Simulation summary

* bare Al(111) surface, ordered monolayer of the alcohol C18H38O (R-OH → RO* + ½ H2, R = octadecyl), areal density 4.84 nm⁻², 1-molecule supercell: BEEF-vdW on rev-vdW-DF2 geometries (remark: not checked against measurements; a thicker slab binds a little more weakly) average reaction energy per adsorbate (uncoated surface and gas as reference, negative = favourable) -1.90 eV
* clean AlN(10-10), ordered monolayer of the thiol C10H5F17S (R-SH → RS* + H*, R = 1H,1H,2H,2H-perfluorodecyl, H* on a surface anion), areal density 2.16 nm⁻², 1-molecule supercell: rev-vdW-DF2 (remark: not checked against measurements) average reaction energy per adsorbate (uncoated surface and gas as reference, negative = favourable) -3.78 eV, monolayer formation energy per unit area from the uncoated surface and the gas (negative if favourable) -8.2 eV/nm²
* clean GaN(10-10), ordered monolayer of the amine C18H39N (R-NH2 → RNH2*, R = octadecyl), areal density 2.43 nm⁻², 2-molecule supercell: optB88-vdW on rev-vdW-DF2 geometries (remark: not checked against measurements; protons moved, so the layer isn't quite the equation's product) average reaction energy per adsorbate (uncoated surface and gas as reference, negative = favourable) -4.03 eV
* bare Ni(111) surface, ordered monolayer of the carboxylic acid C13H26O2 (R-COOH → RCOO* + ½ H2, R = dodecyl), areal density 4.81 nm⁻², 1-molecule supercell: r²SCAN+rVV10 on rev-vdW-DF2 geometries (remark: not checked against measurements) average reaction energy per adsorbate (uncoated surface and gas as reference, negative = favourable) -2.13 eV, substrate work function before coating 5.02 eV
* clean anatase TiO<sub>2</sub>(101) surface, ordered monolayer of the carboxylic acid C12H25NO2 (R-COOH → RCOO* + H*, R = 11-aminoundecyl, H* on a surface anion), areal density 2.58 nm⁻², 1-molecule supercell: optB88-vdW on rev-vdW-DF2 geometries (remark: not checked against measurements) average reaction energy per adsorbate (uncoated surface and gas as reference, negative = favourable) -2.67 eV
* bare tetragonal SrTiO3(001), SrO-ended, ordered monolayer of the thiol C6H6S (R-SH → RS* + H*, R = phenyl, H* on a surface anion), areal density 3.3 nm⁻², 1-molecule supercell: r²SCAN+rVV10 on rev-vdW-DF2 geometries (remark: not checked against measurements) average reaction energy per adsorbate (uncoated surface and gas as reference, negative = favourable) -1.90 eV
* fully OH-capped 4H-SiC(0001) surface, one OH per topmost Si, ordered monolayer of the silanetriol C12H25F3O3Si (O-H* + R-Si(OH)3 → O-Si(OH)2R* + H2O, R = 12,12,12-trifluorododecyl), areal density 3.49 nm⁻², 2-molecule supercell: r²SCAN+rVV10 on rev-vdW-DF2 geometries (remark: not checked against measurements; on the hexagonally stacked one of this polytype's two terraces; the silanes aren't cross-linked) average reaction energy per adsorbate (uncoated surface and gas as reference, negative = favourable) -1.42 eV
* uncoated beta-Ga<sub>2</sub>O<sub>3</sub>(010), ordered monolayer of the sulfonic acid C18H38O3S (R-SO3H → RSO3* + H*, R = octadecyl, H* on a surface anion), areal density 2.91 nm⁻², 2-molecule supercell: r²SCAN+rVV10 on rev-vdW-DF2 geometries (remark: not checked against measurements; the uncoated surface has a lower, rebuilt form) average reaction energy per adsorbate (uncoated surface and gas as reference, negative = favourable) -4.63 eV
* clean NiAl(110), ordered monolayer of the thiol C6H6S (R-SH → RS* + ½ H2, R = phenyl), areal density 4.33 nm⁻², 2-molecule supercell: rev-vdW-DF2 (remark: not checked against measurements) average reaction energy per adsorbate (uncoated surface and gas as reference, negative = favourable) -1.41 eV, monolayer formation energy per unit area from the uncoated surface and the gas (negative if favourable) -6.1 eV/nm², substrate work function before coating 4.92 eV
* bare MgO(100), ordered monolayer of the carboxylic acid C7H6O2 (R-COOH → RCOO* + H*, R = phenyl, H* on a surface anion), 3.25 molecules per nm², 2 per cell: r²SCAN+rVV10 on rev-vdW-DF2 geometries (remark: not checked against measurements) average reaction energy per adsorbate (uncoated surface and gas as reference, negative = favourable) -1.95 eV
* bare W(110) surface, ordered monolayer of the carboxylic acid C7H6O2 (R-COOH → RCOO* + ½ H2, R = phenyl), areal density 4.04 nm⁻², 2-molecule supercell: r²SCAN+rVV10 on rev-vdW-DF2 geometries (remark: not checked against measurements; a carboxylate has bent over, and binds through its carbon too; a ring has leant over, and binds through its carbons) average reaction energy per adsorbate (uncoated surface and gas as reference, negative = favourable) -2.75 eV
* bare Au(111) surface, ordered monolayer of the phosphonic acid C6H2F5O3P (R-PO(OH)2 → RPO3H* + ½ H2, R = pentafluorophenyl), areal density 3.43 nm⁻², 2-molecule supercell: r²SCAN+rVV10 on rev-vdW-DF2 geometries (remark: not checked against measurements; without the herringbone reconstruction) average reaction energy per adsorbate (uncoated surface and gas as reference, negative = favourable) -0.96 eV, substrate work function before coating 5.28 eV
* bare Ag(111) surface, ordered monolayer of the thiol C12H23F3S (R-SH → RS* + ½ H2, R = 12,12,12-trifluorododecyl), areal density 3.47 nm⁻², 1-molecule supercell: r²SCAN+rVV10 on rev-vdW-DF2 geometries (remark: not checked against measurements; without the metal adatoms that real thiolates bind) average reaction energy per adsorbate (uncoated surface and gas as reference, negative = favourable) -1.89 eV
* clean TiN(100), ordered monolayer of the thiol C6HF5S (R-SH → RS* + ½ H2, R = pentafluorophenyl), areal density 3.74 nm⁻², 2-molecule supercell: optB88-vdW on rev-vdW-DF2 geometries (remark: not checked against measurements) average reaction energy per adsorbate (uncoated surface and gas as reference, negative = favourable) -1.92 eV
* Si(110), with one H on each top Si atom, ordered monolayer of the alkene C8H8 (Si-H* + R-CH=CH2 → Si-CH2CH2R*, R = phenyl), 4.79 molecules per nm², 2 per cell: BEEF-vdW on rev-vdW-DF2 geometries (remark: not checked against measurements) average reaction energy per adsorbate (uncoated surface and gas as reference, negative = favourable) -1.17 eV
* bare Pt(111) surface, ordered monolayer of the phosphonic acid C4H11O3P (R-PO(OH)2 → RPO3H* + ½ H2, R = butyl), areal density 3.75 nm⁻², 1-molecule supercell: rev-vdW-DF2 (remark: not checked against measurements) average reaction energy per adsorbate (uncoated surface and gas as reference, negative = favourable) -1.11 eV, monolayer formation energy per unit area from the uncoated surface and the gas (negative if favourable) -4.1 eV/nm², substrate work function before coating 5.99 eV
* bare CoSi2(111), ending in a Si-Co-Si trilayer, ordered monolayer of the carboxylic acid C13H26O2 (R-COOH → RCOO* + ½ H2, R = dodecyl), areal density 5.47 nm⁻², 2-molecule supercell: BEEF-vdW on rev-vdW-DF2 geometries (remark: not checked against measurements; includes a rearrangement of the surface) average reaction energy per adsorbate (uncoated surface and gas as reference, negative = favourable) -0.48 eV
* bare Ir(111) surface, ordered monolayer of the sulfonic acid C8H18O3S (R-SO3H → RSO3* + ½ H2, R = octyl), areal density 3.93 nm⁻², 1-molecule supercell: BEEF-vdW on rev-vdW-DF2 geometries (remark: not checked against measurements; a thicker slab probably binds a little more strongly) average reaction energy per adsorbate (uncoated surface and gas as reference, negative = favourable) -1.03 eV
* bare GeO<sub>2</sub>(110) in the rutile structure, ordered monolayer of the sulfonic acid C18H38O3S (R-SO3H → RSO3* + H*, R = octadecyl, H* on a surface anion), areal density 3.74 nm⁻², 2-molecule supercell: r²SCAN+rVV10 on rev-vdW-DF2 geometries (remark: not checked against measurements; sensitive to the slab's thickness) average reaction energy per adsorbate (uncoated surface and gas as reference, negative = favourable) -3.74 eV
* bare Ru(0001) surface, ordered monolayer of the phosphonic acid C12H27O3P (R-PO(OH)2 → RPO3H* + ½ H2, R = dodecyl), areal density 3.97 nm⁻², 1-molecule supercell: optB88-vdW on rev-vdW-DF2 geometries (remark: not checked against measurements) average reaction energy per adsorbate (uncoated surface and gas as reference, negative = favourable) -3.45 eV
* bare Re(0001) surface, ordered monolayer of the phosphonic acid C4H11O3P (R-PO(OH)2 → RPO3H* + ½ H2, R = butyl), areal density 5.08 nm⁻², 1-molecule supercell: r²SCAN+rVV10 on rev-vdW-DF2 geometries (remark: not checked against measurements) average reaction energy per adsorbate (uncoated surface and gas as reference, negative = favourable) -2.86 eV, substrate work function before coating 5.16 eV
* bare Co(0001) surface, ordered monolayer of the phosphonic acid C12H24F3O3P (R-PO(OH)2 → RPO3H* + ½ H2, R = 12,12,12-trifluorododecyl), areal density 3.81 nm⁻², 1-molecule supercell: BEEF-vdW on rev-vdW-DF2 geometries (remark: not checked against measurements) average reaction energy per adsorbate (uncoated surface and gas as reference, negative = favourable) -1.66 eV, substrate work function before coating 5.14 eV
* bare TiC(100), ordered monolayer of the amine C4H11N (R-NH2 → RNH2*, R = butyl), 4.29 molecules per nm², 2 per cell: rev-vdW-DF2 (remark: not checked against measurements) average reaction energy per adsorbate (uncoated surface and gas as reference, negative = favourable) -1.09 eV, monolayer formation energy per unit area from the uncoated surface and the gas (negative if favourable) -4.7 eV/nm², substrate work function before coating 4.69 eV
* α-Al<sub>2</sub>O<sub>3</sub>(1-102) (hydroxylated, terminal OH 4.1/nm², bridging OH 4.1/nm²), ordered monolayer of the silanetriol C4H12O3Si (O-H* + R-Si(OH)3 → O-Si(OH)2R* + H2O, R = butyl), areal density 4.11 nm⁻², 1-molecule supercell: optB88-vdW on rev-vdW-DF2 geometries (remark: not checked against measurements; the silanes aren't cross-linked) average reaction energy per adsorbate (uncoated surface and gas as reference, negative = favourable) -2.32 eV